Computed values

DFT-r2SCAN gives monoclinic ZrNiAl₃ in P2₁/m an interband ε2 at 0.5 eV of 41, an interband ε2 at 0.75 eV of 32, an interband ε2 at 1 eV of 28, an interband ε2 at 1.25 eV of 26, an interband ε2 at 1.5 eV of 27 and an interband ε2 at 2 eV of 21.
DFT-r2SCAN predicts that Ru2Zn6Ge in C2/m has an interband ε2 at 3 eV of 14 and an interband ε2 at 5 eV of 12.
r2SCAN+rVV10 predicts that Sr2InGaN in P21/m has an interband ε2 at 3 eV of 6.3 and an interband ε2 at 5 eV of 4.9.
DFT-r2SCAN gives Na3Cd4F12 in Im-3 an interband ε2 at 0.5 eV of 0.72, an interband ε2 at 0.75 eV of 0.23, an interband ε2 at 1 eV of 0.14, an interband ε2 at 1.25 eV of 0.30, an interband ε2 at 1.5 eV of 1.2 and an interband ε2 at 2 eV of 0.45.